First-principles data

Compound & Symmetry & System & Functional & Remark & Result \\
\hline
ZrRb2Cl2I4 & C2/m & +1% biaxial strain parallel to (001) & r²SCAN & - & computed energy band gap 2.3 eV \\
Ba4SbP & Cmcm & - & GGA-PBEsol & - & mean atomic volume 37 Å³ per atom \\
Ru2Co2Ni & P2/m & - & rVV10 & - & net magnetic moment μ 0.7 μB/atom \\
ZnNi2Y & P63/mmc & - & GGA-PBEsol & - & lowest optical phonon frequency at Γ (imaginary shown as negative) 73.46 1/cm; basal-plane ρ_e-ph at 300 K 15.62 uOhm cm; phonon-limited resistivity along the c axis at 300 K 26.70 uOhm cm; electron-phonon coupling parameter 0.285; electron mean free path at 300 K 6.975 nm \\
MgBaSe2 & Cmcm & lattice fixed to that of BaMgS2 & evGW0@r²SCAN & - & computed energy band gap 3.0 eV \\
Mg2GeO4 & I-42d & - & SevenNet-0 (machine-learned potential) & - & heat of formation -2.3 eV/atom \\
Be2Si2BiSb3 & C2 & - & SCAN & doubtful: it includes the strain energy of another functional's geometry & heat of formation 0.1 eV/atom \\
Nb2O5 & C2/m & uniaxial strain ε = +3% along [001] & MS-B86bl & doubtful: it relaxed to a cell whose proportions differ from the given one's by over 8% & energy relative to the unstrained structure 0.305 meV per atom; uniaxial stress (+ tensile, − compressive) 0.409 GPa \\
β-FeB & Pnma & - & HSE & doubtful; without LO-TO splitting & top zone-centre optical mode 937 1/cm \\
AlB3SbAs3 & Pm & - & PET-OMat-S (machine-learned potential) & without LO-TO splitting & top zone-centre optical mode 635 1/cm \\
AgTeS & P1 & - & GGA-PBEsol & - & mean Te NN distance 2.645 Å \\
CuNiMo & P-6m2 & - & HSE & - & elastic constant C13 110.2 GPa; elastic constant C33 527.8 GPa; elastic constant C44 70.01 GPa; VRH Poisson's ratio 0.305; polycrystalline longitudinal elastic wave velocity v_l 6.122 km s⁻¹; polycrystalline transverse sound velocity 3.240 km s⁻¹ \\
Pt3Te5Se & R3 & - & rVV10 & - & mean atomic volume 26 Å³ per atom \\
Ba4SiGeO8 & Pmn21 & under an applied pressure of 4 GPa & PBE0-1/3 & - & mean atomic volume 16 Å³ per atom \\
Zn4BeSSe4 & R3m & - & HSE & without LO-TO splitting & top zone-centre optical mode 536 1/cm \\
AlNi2Co & R-3m & - & r²SCAN+rVV10 & - & net magnetic moment μ 0.7 μB/atom \\